[PBEsol] Hf3C2O in C2/m: B_0 = 235 GPa
[r2SCAN] Nb3Si2 in No. 127: B_0 = 203 GPa